At the transition-state theory on optB88-vdW//r2SCAN+rVV10 level, the reaction Ru(tmm)(CO)3 → Ru(tmm)(CO)2* + CO* (Ru(tmm)(CO)3 = tricarbonyl(trimethylenemethane)ruthenium) at a full inhibitor layer of octylphosphonic acid (bound by OctPO3H2 → PC8H18O3* + ½ H2; 5.0 per nm²), less one molecule per cell, on clean TiN(100) (1.78 nm² slab cell, gas phase at 10 Pa) (remark: not checked against measurements; from a constrained structure, not a true saddle; with estimated vibrations) shows a log10 of the reactive sticking coefficient at 250 °C of -34.2.
At the transition-state theory on ωB97M-V//r2SCAN+rVV10 level, the reaction [C4H12NSi]* + Ru(cymene)(chd) → [C4H12NSi]Ru(cymene)* + chd (Ru(cymene)(chd) = (1,3-cyclohexadiene)(p-cymene)ruthenium) at a full inhibitor layer of bis(dimethylamino)dimethylsilane (bound by SiMe2(NMe2)2 + H* → SiC4H12N* + C2H7N; 2.1 per nm²) on amorphous SiO2 with 4.1 OH per nm² (1.45 nm² cell, gas at 10 Pa) (remark: not checked against measurements; no saddle was found; one patch of a glass that a learned potential made; the products lie above the transition state; the slab has a lower form; with estimated vibrations) shows a log10 of the reactive sticking coefficient at 250 °C of -27.0.